First-principles data

compound  symmetry  case  functional  remark  wavenumber of the lowest-lying optical phonon at the Brillouin zone centre (negative if imaginary) [cm^-1]
F  P63/m  at 4 GPa  CHGNet 0.3.0+D3(BJ) (machine-learned potential)  doubtful: it relaxed to a cell whose proportions differ from the given one's by over 8%  46.06
rhombohedral H6 Mn1 Na3  R-3  -  HSE06  -  -156.1
trigonal Au1 Ru1  P-3m1  -  HSE06  -  36.11
orthorhombic B2 La1 Rh1 Ru2  Cmmm  -  PET-OMat-S (machine-learned potential)  -  90.12